DFT results

LDA run on Ge1 Rh4 Si1 Ti2 in Cmmm, No. 65, +1.5% biaxial strain in (001), no Poisson relaxation finished: DOS within ~0.2 eV of EF = 0.482 states/eV per atom
optPBE-vdW run on SrLaAg2As2 in P-3m1, on the lattice of SrLaAg2Sb2 finished: DOS within ~0.2 eV of EF = 0.481 states/eV per atom
LDA run on Ag3 Ni1 in P4/mmm, No. 123 finished: DOS within ~0.2 eV of EF = 0.614 states/eV per atom, average vF = 4.610 10⁵ m/s, free-carrier plasma energy averaged over all directions = 5.862 eV, basal-plane Drude plasma energy ħω_p = 5.840 eV, c-axis Drude plasma frequency = 5.907 eV, orientationally averaged ρλ figure of merit = 9.416 10⁻¹⁶ Ω m²
LDA run on Si6 Ta2 V1 in C222, No. 21 finished: DOS within ~0.2 eV of EF = 0.391 states/eV per atom